Computed values

| formula | symmetry | functional | mixing energy relative to FePt₄ and FePd₄ in the I4/m structure [meV/atom] | ν_VRH | longitudinal sound speed in the polycrystalline material [km/s] | transverse sound velocity vt of the polycrystalline aggregate [km/s] | θD^el [K] |
|---|---|---|---|---|---|---|---|
| FePdPt₃ | Cm | GGA-PBEsol | -10.31 | 0.347 | 4.524 | 2.187 | 301.0 |